Computed values

formula & space group & case & method & ionisation energy [eV] \\
\hline
Ga₅CuSe₈ & No. 5 & (100)-oriented surface & r2SCAN & 5.5 \\